formula & space group & system & method & surface energy [J/m²] \\
\hline
wolframite-type gallium tantalate & - & (001) surface, 9.9 Å thick film & SevenNet-l3i5 (machine-learned potential) & 1.27 \\
orthorhombic VZr$_2$CN$_2$ & Imm2 & (010) surface, 4.5 Å thick film & MACE-MPA-0 (machine-learned potential) & 1.60 \\
tetragonal AlCr$_4$Nb$_5$ & P4/mmm & (101) surface, 12.2 Å thick film & SevenNet-0 (machine-learned potential) & 2.86 \\
monoclinic Al$_4$RhIr & C2/m & (010) surface, 3.6 Å thick film & r²SCAN & 1.89 \\